Computed values

the gas-phase electron-impact dissociative ionization e + YFCl2 → YCl2⁺ + F + 2e was studied in PBE0-D3(BJ)//ωB97X-D3(BJ) (remark: not checked against measurements), where its Eth (thermochemical, 0 K) equals 13.21 eV.
the reaction HfF2(OH)2(g) + e⁻ → HfF2(OH)(g) + OH⁺(g) + 2e⁻ was studied in B2GP-PLYP-D3(BJ)//ωB97X-D3(BJ) (remark: not checked against measurements), where its Eth (thermochemical, 0 K) equals 18.69 eV.
the gas-phase dissociative electron attachment e⁻ + c-C4H3F5 → C4H3F4 (SMILES F[C]1CC(F)C1(F)F) + F⁻ (parent molecule: 1,1,2,2,3-pentafluorocyclobutane) was studied in B2GP-PLYP-D3(BJ)//ωB97X-D3(BJ) (remark: not checked against measurements), where its Eth (thermochemical, 0 K) equals 1.63 eV.
Within r2SCAN-D4//ωB97X-D3(BJ), the gas-phase dissociative electron attachment e⁻ + NMe2Pr → CH2NMe2 + C2H5⁻ (parent molecule: N,N-dimethylpropylamine) (remark: not checked against measurements) is found to have an Eth (thermochemical, 0 K) of 3.41 eV.
Within PBE0-D3(BJ)//ωB97X-D3(BJ), the gas-phase electron-impact dissociative ionization e + CHBr3 → CHBr2⁺ + Br + 2e is found to have an Eth (thermochemical, 0 K) of 10.60 eV.
Within ωB97M-V//ωB97X-D3(BJ), the gas-phase dissociative electron attachment e⁻ + AlMe2(NH2) → AlMe2 + NH2⁻ (remark: not checked against measurements) is found to have an Eth (thermochemical, 0 K) of 4.10 eV.
Within CCSD(T)//ωB97X-D3(BJ), the gas-phase dissociative ionization e⁻ + InH2(NEt2) → InH2⁺ + NEt2 + 2 e⁻ (remark: not checked against measurements) is found to have an Eth (thermochemical, 0 K) of 9.47 eV.
the gas-phase dissociative ionization e⁻ + n-C3F7OCF=CF2 → CF2CFOCF2CF2 + CF3⁺ + 2 e⁻ (parent molecule: perfluoro(propyl vinyl ether)) was studied in B2GP-PLYP-D3(BJ)//ωB97X-D3(BJ) (remark: this method's mean absolute error is over its lab check's limit), where its Eth (thermochemical, 0 K) equals 12.86 eV.